* monoclinic ordered K3AuSi1.5Ge2.5 in Pm: WC (remark: doubtful: it includes the strain energy of another functional's geometry) formation energy -0.22 eV atom⁻¹
* FeNiB2 in Amm2, (010) surface, 5.7 Å film: PET-OMat-S (machine-learned potential) γ_surf 2.83 J/m2